Calculations on Mg-doped, O-deficient tetragonal Hf0.75Zr0.25O2 (P42/nmc) with Mg on 6.25% of cation sites and compensating vacancies on 3.12% of O sites (stress-free, Hf23Zr7Mg2O62 SQS supercell, one configuration) with HSE (remark: the same calculation in r2SCAN+rVV10 missed its lab check; the tetragonal cell is distorted, and is tetragonal only on average) yield a mean static permittivity (at fixed strain) of 29.3, a lowest principal static permittivity (at fixed strain) of 19.5, a middle principal static permittivity (at fixed strain) of 29.8 and a highest principal static permittivity (at fixed strain) of 38.6.
With GGA-PBEsol, we obtain for polar Pca2₁ HfO2 with cation-site fractions of 3.12% Sc and 3.12% P (stress-free, Hf30ScPO64 SQS supercell, one configuration) a mean static permittivity (at fixed strain) of 22.7, a static permittivity along the long axis a (at fixed strain) of 20.0, a static permittivity along b (at fixed strain) of 24.2 and a static permittivity along the polar axis c (at fixed strain) of 23.9.
With DFT-LDA, we obtain for Sc-substituted polar orthorhombic ZrO2 with Sc on 12.5% of cation sites and 3.12% of the O sites vacant to compensate it ((111) film, biaxial strain ε = 0%, one quasi-random cation arrangement in a Zr28Sc4O62 cell) (remark: not checked against measurements; the polar phase is strongly distorted) a mean static permittivity (at fixed strain) of 37.1, a static permittivity normal to the film (at fixed strain) of 34.9, a mean optical permittivity of 5.39, a static permittivity along the long axis a (at fixed strain) of 22.5, a static permittivity along b (at fixed strain) of 30.2 and a static permittivity along the polar axis c (at fixed strain) of 58.7.
Calculations on m-Hf0.5Zr0.5O2 (space group P21/c) with substitutional Ta at 12.5% of cation sites and N at 6.25% of anion sites (stress-free, Hf14Zr14Ta4O60N4 SQS supercell, one configuration) with r2SCAN+rVV10 yield a mean static permittivity (at fixed strain) of 19.8, a lowest principal static permittivity (at fixed strain) of 16.2, a middle principal static permittivity (at fixed strain) of 21.3 and a highest principal static permittivity (at fixed strain) of 21.9.
Calculations on monoclinic P21/c Hf0.75Zr0.25O2 doped with 6.25% Si on the cation sites (stress-free, Hf23Zr7Si2O64 SQS supercell, one configuration) with HSE yield a mean static permittivity (at fixed strain) of 17.2, a lowest principal static permittivity (at fixed strain) of 14.8, a middle principal static permittivity (at fixed strain) of 17.4 and a highest principal static permittivity (at fixed strain) of 19.4.
Calculations on Hf0.5Zr0.5O2:(Sc,F) in the polar Pca2₁ phase, 3.12% cation-site Sc and 1.56% anion-site F (stress-free, Zr16Hf15ScO63F SQS supercell, one configuration) with GGA-PBEsol yield a mean static permittivity (at fixed strain) of 24.0, a static permittivity along the long axis a (at fixed strain) of 21.1, a static permittivity along b (at fixed strain) of 26.2 and a static permittivity along the polar axis c (at fixed strain) of 24.7.
Calculations on polar Pca2₁ ZrO2 with cation-site fractions of 3.12% La and 3.12% V (stress-free, Zr30LaVO64 SQS supercell, one configuration) with r²SCAN yield a mean static permittivity (at fixed strain) of 29.2, a static permittivity along the long axis a (at fixed strain) of 22.9, a static permittivity along b (at fixed strain) of 32.5 and a static permittivity along the polar axis c (at fixed strain) of 32.1.
With r2SCAN+rVV10 with PBEsol's Born charges and ε∞, we obtain for perovskite-type KTaO3 ((110) film at +2% biaxial strain, space group Cmm2, pseudocubic axes a ≤ b, single domain at 0 K and fixed strain) (remark: this method missed its lab check; the cell is polar, so this may be a frozen ferroelectric's response; the soft mode is very sensitive to the pseudopotentials) a mean static permittivity of 153, a static permittivity normal to the film of 161, a static permittivity along a of 211, a static permittivity along b of 211 and a static permittivity along c of 36.2.